DFT results

We ran transition-state theory on rev-vdW-DF2//r²SCAN+rVV10 on the reaction OctPO3H2 → C8H18O3P* + H* (by O-H scission, opening one of the surface's Si-O bonds; OctPO3H2 = octylphosphonic acid) on a-SiO₂ (4.1 OH/nm²) (2.90 nm² cell, gas at 10 Pa) (remark: this method missed its lab check on sticking probabilities; a lower path may exist; one patch of a glass that a learned potential made; the slab has a lower form) and found that its Arrhenius parameter Ea for the rate constant from the adsorbed state at 250 °C is 0.73 eV, its log10 of the first-order rate constant for reaction of the adsorbed species, in s⁻¹, at 250 °C is 5.0, its log10 kr (reverse reaction, kr in s⁻¹) at 250 °C is 6.7 and its lg(rf / s⁻¹) per site, reverse reaction excluded, T = 250 °C is 3.4.